LuRhIn (Pnma), r2SCAN structure, axes b < a < c by r2SCAN + spin-orbit coupling + Boltzmann transport with a constant mean free path (remark: the same calculation in r2SCAN missed its lab check; so anisotropic that a polycrystal's value can lie far from the mean) => apparent carrier conc. n_Hall at 295 K (from magnitude of avg. RH) 1.96 ×10²² cm⁻³, 295 K Hall mobility per nm of MFP 1.78 cm² V⁻¹ s⁻¹
cubic Zr3In (Pm-3m), r²SCAN geometry by LAK + Boltzmann transport with a constant mean free path (remark: the same calculation in r2SCAN missed its lab check) => apparent carrier conc. n_Hall at 295 K (from magnitude of avg. RH) 1.69 ×10²² cm⁻³, 295 K Hall mobility per nm of MFP 2.48 cm² V⁻¹ s⁻¹
monoclinic Nb6C5 (C2/m), crystal structure from r2SCAN, cell edges c, a, b in order of increasing length by PBEsol + Boltzmann transport with a constant mean free path (remark: the same calculation in r2SCAN missed its lab check) => apparent carrier conc. n_Hall at 295 K (from magnitude of avg. RH) 2.59 ×10²² cm⁻³, 295 K Hall mobility per nm of MFP 1.49 cm² V⁻¹ s⁻¹
L21 Ni2ZnGe, r²SCAN geometry by PBEsol + Boltzmann transport with a constant mean free path (remark: the same calculation in r2SCAN missed its lab check) => apparent carrier conc. n_Hall at 295 K (from magnitude of avg. RH) 12.9 ×10²² cm⁻³, 295 K Hall mobility per nm of MFP 0.673 cm² V⁻¹ s⁻¹